PBEsol run on Al₂CuAgS₄ in I4̄ (remark: without LO-TO splitting) finished: maximum zone-center phonon frequency (no LO-TO splitting) = 446 cm-1